DFT-LDA run on rhombohedral Cs2K2ZnBiP [R3m] finished: enthalpy of formation = -0.40 eV atom⁻¹
GGA-PBEsol run on triclinic BiSb3Ge2O10 [P1] finished: enthalpy of formation = -1.45 eV atom⁻¹
WC run on orthorhombic Pb2MgSSe2 [Imm2] (remark: doubtful: it includes the strain energy of another functional's geometry) finished: enthalpy of formation = -0.76 eV atom⁻¹
revTPSS run on tetragonal TaNb2Bi3 [I4_1md] (remark: doubtful: it includes the strain energy of another functional's geometry) finished: enthalpy of formation = 0.32 eV atom⁻¹
SCAN+rVV10 run on orthorhombic HfSi2GeO8 [Cmmm] (remark: doubtful: it includes the strain energy of another functional's geometry) finished: enthalpy of formation = -2.83 eV atom⁻¹
PET-MAD-S 1.6 (machine-learned potential) run on trigonal Ag5Cu [P-3m1] finished: enthalpy of formation = 0.06 eV atom⁻¹
AM05 run on V3CrRu4 [Im-3m] finished: enthalpy of formation = -0.12 eV atom⁻¹
r2SCAN+SOC run on rhombohedral Ga2AlBP4 [R3m] finished: enthalpy of formation = -0.38 eV atom⁻¹
SCAN+rVV10 run on orthorhombic HfNb5Pd2 [Immm] (remark: doubtful: it includes the strain energy of another functional's geometry) finished: enthalpy of formation = -0.15 eV atom⁻¹
PET-OMAD-S (machine-learned potential) run on tetragonal BaPdAlSi2 [I4mm] finished: enthalpy of formation = -0.52 eV atom⁻¹
optB88-vdW run on hexagonal Mg4Rh2SnGe [P-6m2] (remark: doubtful: it includes the strain energy of another functional's geometry) finished: enthalpy of formation = -0.43 eV atom⁻¹
r2SCAN meta-GGA run on AcSBr [P4/nmm] finished: enthalpy of formation = -2.56 eV atom⁻¹
DFT-LDA run on orthorhombic HfGeO4 [Pmmm] (remark: doubtful: it includes the strain energy of another functional's geometry) finished: enthalpy of formation = -2.88 eV atom⁻¹
PET-OMat-S (machine-learned potential) run on half-Heusler ScPdSb [F-43m] finished: enthalpy of formation = -1.01 eV atom⁻¹
PET-OMAD-S (machine-learned potential) run on In3AlAs2SbP [Cm] finished: enthalpy of formation = -0.19 eV atom⁻¹
r2SCAN meta-GGA run on trigonal SrGdZn2Ga2 [P-3m1] finished: enthalpy of formation = -0.54 eV atom⁻¹
GGA-PBEsol run on Ga3AlPAs3 [Amm2] finished: enthalpy of formation = -0.36 eV atom⁻¹
PET-OMat-S (machine-learned potential) run on tetragonal Li2GeN2 [I4/mmm] finished: enthalpy of formation = -0.19 eV atom⁻¹
r2SCAN meta-GGA run on monoclinic SrZnSb [C2/m] finished: enthalpy of formation = -0.78 eV atom⁻¹
rMS-RPBEl run on rhombohedral BaCdS2 [R-3m] finished: enthalpy of formation = -1.23 eV atom⁻¹
MS1 run on tetragonal CsLi2F3 [I4/mmm] finished: enthalpy of formation = -2.81 eV atom⁻¹
vdW-DF2 run on K4ZnSb2 [R-3m] finished: enthalpy of formation = -0.58 eV atom⁻¹
MACE-MPA-0 (machine-learned potential) run on rhombohedral Mg2In3GaO8 [R-3m] finished: enthalpy of formation = -2.07 eV atom⁻¹
RPA@r2SCAN run on tetragonal ordered Hf0.25Ti0.75N [I4/mmm] finished: enthalpy of formation = -1.76 eV atom⁻¹
r2SCAN+rVV10+SOC run on MgZnPbSnTe4 [P2/m] (remark: doubtful: it includes the strain energy of another functional's geometry) finished: enthalpy of formation = -0.44 eV atom⁻¹
HSE06 hybrid DFT run on Co2RhAl3 [P4/mmm] finished: enthalpy of formation = -0.78 eV atom⁻¹
vdW-DF3-opt2 run on monoclinic Zn2CdHgS3Se [Pm] finished: enthalpy of formation = -0.61 eV atom⁻¹
r2SCAN meta-GGA run on trigonal Sc3VP4 [P3m1] finished: enthalpy of formation = -1.37 eV atom⁻¹
GGA-PBEsol run on CuAlTe2 [I-42d] finished: enthalpy of formation = -0.29 eV atom⁻¹
SevenNet-l3i5 (machine-learned potential) run on orthorhombic Ta5Al [Cmmm] (remark: doubtful: it relaxed to a cell whose proportions differ from the given one's by over 8%) finished: enthalpy of formation = -0.08 eV atom⁻¹
r2SCAN meta-GGA run on rhombohedral Na2InSbBr6 [R3] finished: enthalpy of formation = -1.23 eV atom⁻¹
MS1 run on Na3Ca3AsSb2 [P-62m] finished: enthalpy of formation = -0.83 eV atom⁻¹